DFT results

LaAl (space group Cmcm, No. 63), aluminum-site gallium (10-fold site), site fraction 1/16 | HISS | electronic density of states near the Fermi level (within about 0.4 eV) 0.443 states/eV per atom
L21 ZrCo₂Al | PBEsol | electronic density of states near the Fermi level (within about 0.4 eV) 0.590 states/eV per atom | spin polarization near the Fermi level 33.70 % | largest atomic spin magnetic moment 0.574 μ_B
ScRuGa (space group P-62m) | HSE06 | electronic density of states near the Fermi level (within about 0.4 eV) 0.366 states/eV per atom
Y₃NiSn₅ (space group P31m, No. 157), neutral tin vacancy (10-fold site), supercell size: 27 atoms | r2SCAN+rVV10 | electronic density of states near the Fermi level (within about 0.4 eV) 0.545 states/eV per atom
TiMoN2 (space group P-3m1), C substituting for N, 1 in 18 | PBEsol | electronic density of states near the Fermi level (within about 0.4 eV) 0.460 states/eV per atom
Li₅Y₃ (space group Amm2, No. 38) | HSE03 (remark: doubtful) | electronic density of states near the Fermi level (within about 0.4 eV) 0.919 states/eV per atom | G_VRH 12.49 GPa | Young's modulus E in the Hill approximation 31.98 GPa | highest Γ-point phonon frequency of the simulation cell 342.0 cm^-1 | ν_H 0.281 | polycrystalline P-wave velocity 4.086 km s⁻¹
LaPdGa₂Al₄ (space group P4/mmm, No. 123) | TPSS | electronic density of states near the Fermi level (within about 0.4 eV) 0.241 states/eV per atom
Zr₄SnSe₅Te₅ (space group P3m1, No. 156) | HSEsol | electronic density of states near the Fermi level (within about 0.4 eV) 0.134 states/eV per atom
Mg₄RhAu₂Ag (space group R3̄m, No. 166), magnesium-site tin (next to 3 Ag, 4 Au, 6 Mg and 1 Rh), site fraction 1/16 | MS0 | electronic density of states near the Fermi level (within about 0.4 eV) 0.299 states/eV per atom
Cu3Au-type Ni₃Sn, nickel-site gallium, site fraction 1/24 | PBEsol | electronic density of states near the Fermi level (within about 0.4 eV) 0.548 states/eV per atom
Pt₇In₃ (space group P1̄, No. 2), platinum-site nickel (site 1 of 4), site fraction 1/21 | optPBE-vdW | electronic density of states near the Fermi level (within about 0.4 eV) 0.564 states/eV per atom
SrMgGaGe2 (space group I-4m2), neutral Ge vacancy, 25-atom cell | r2SCAN+rVV10 | electronic density of states near the Fermi level (within about 0.4 eV) 0.251 states/eV per atom